At the r²SCAN+SOC level, cubic tantalum mononitride shows an electronic density of states near the Fermi level (within about 0.2 eV) of 0.397 states/eV per atom.

According to GGA-PBE, trigonal TaWS2Se2 (P3m1) (biaxial ε∥ = +3%, (0001) plane) has an electronic density of states near the Fermi level (within about 0.2 eV) of 0.434 states/eV per atom.

According to r²SCAN, MoP (P-6m2) (+1.6% uniaxial strain along [11-20], other dimensions held) has an electronic density of states near the Fermi level (within about 0.2 eV) of 0.398 states/eV per atom and an average electron speed at the Fermi level of 6.117 10⁵ m/s.

At the optB88-vdW level, Hf2Ta2NbC5 (R-3m) shows an electronic density of states near the Fermi level (within about 0.2 eV) of 0.266 states/eV per atom.

At the LDA level, tetragonal tungsten phosphide (I41md) (in the TaP lattice) shows an electronic density of states near the Fermi level (within about 0.2 eV) of 0.586 states/eV per atom and an average electron speed at the Fermi level of 4.421 10⁵ m/s.

According to GGA-PBE, In2PSb (Cm) has an electronic density of states near the Fermi level (within about 0.2 eV) of 0.414 states/eV per atom.

According to GGA-PBE, tetragonal HfW2VN2 (P4mm) has an electronic density of states near the Fermi level (within about 0.2 eV) of 0.407 states/eV per atom.

At the r²SCAN level, eta2-AlCu (biaxial ε∥ = +1%, (001) plane) shows an electronic density of states near the Fermi level (within about 0.2 eV) of 0.192 states/eV per atom, a ΔE vs. the undeformed cell of 1.814 meV/atom and a mean in-plane normal stress in the tension-positive convention of 2.274 GPa.

According to GGA-PBEsol, AlB2-type tungsten diboride has an electronic density of states near the Fermi level (within about 0.2 eV) of 0.454 states/eV per atom, an average electron speed at the Fermi level of 7.348 10⁵ m/s, a VRH shear modulus G of 164.6 GPa, an E_VRH of 425.5 GPa, a C11 of 635.0 GPa and a C12 of 155.4 GPa.

At the GFN1-xTB (tight binding) level, trigonal WNbS2Se2 (P3m1) (biaxial ε∥ = -3%, (0001) plane) shows an electronic density of states near the Fermi level (within about 0.2 eV) of 0.743 states/eV per atom, a ΔE vs. the undeformed cell of 17.18 meV/atom and a mean in-plane normal stress in the tension-positive convention of -5.393 GPa.

According to revTPSS, orthorhombic WVC2 (Pmm2) has an electronic density of states near the Fermi level (within about 0.2 eV) of 0.716 states/eV per atom and an average electron speed at the Fermi level of 3.070 10⁵ m/s.

According to GGA-PBE, rhombohedral Ti3V2CN4 (R3m) has an electronic density of states near the Fermi level (within about 0.2 eV) of 0.490 states/eV per atom.

According to GGA-PBE, orthorhombic Nb2CrN3 (Immm) has an electronic density of states near the Fermi level (within about 0.2 eV) of 0.523 states/eV per atom, a DOS spin polarization near EF of 38.30 % and a maximum local spin moment of 2.556 μB.

According to AM05, Ta2Ga (P63/mmc) has an electronic density of states near the Fermi level (within about 0.2 eV) of 0.712 states/eV per atom.

At the r²SCAN level, orthorhombic TiMnSi2 (Pmn21) shows an electronic density of states near the Fermi level (within about 0.2 eV) of 0.639 states/eV per atom, a DOS spin polarization near EF of -30.42 % and a maximum local spin moment of 2.309 μB.

According to GGA-PBE, rhombohedral InBSb2 (R3m) has an electronic density of states near the Fermi level (within about 0.2 eV) of 0.192 states/eV per atom and an average electron speed at the Fermi level of 4.537 10⁵ m/s.

At the LDA level, rhombohedral ScBiFe2O6 (R3) (spin-paired calculation) (remark: doubtful) shows an electronic density of states near the Fermi level (within about 0.2 eV) of 0.879 states/eV per atom and an energy relative to the ferromagnetically initialized state of 38.42 meV per Fe atom.

According to GGA-PBE, hexagonal Hg3PAs (P-6m2) has an electronic density of states near the Fermi level (within about 0.2 eV) of 0.274 states/eV per atom.

According to GGA-PBE, trigonal HfWTaC3 (P3m1) has an electronic density of states near the Fermi level (within about 0.2 eV) of 0.340 states/eV per atom.

According to GGA-PBEsol, rhombohedral RuFeSi4 (R-3m) has an electronic density of states near the Fermi level (within about 0.2 eV) of 0.548 states/eV per atom.

According to GGA-PBE, orthorhombic HfWO5 (Amm2) (remark: doubtful) has an electronic density of states near the Fermi level (within about 0.2 eV) of 0.077 states/eV per atom.

At the GGA-PBE level, orthorhombic W3Ge2Si4 (Fmm2) (biaxial ε∥ = -1.6%, (010) plane) shows an electronic density of states near the Fermi level (within about 0.2 eV) of 0.100 states/eV per atom.

According to GGA-PBEsol, cubic VCr (Pm-3m) has an electronic density of states near the Fermi level (within about 0.2 eV) of 0.837 states/eV per atom, an average electron speed at the Fermi level of 5.004 10⁵ m/s, a VRH shear modulus G of 59.96 GPa, an E_VRH of 166.1 GPa, a C11 of 409.2 GPa and a C12 of 156.9 GPa.

At the GGA-PBE level, face-centered cubic elemental silver (uniaxial [110] strain of +3%) shows an electronic density of states near the Fermi level (within about 0.2 eV) of 0.265 states/eV per atom and an average electron speed at the Fermi level of 14.18 10⁵ m/s.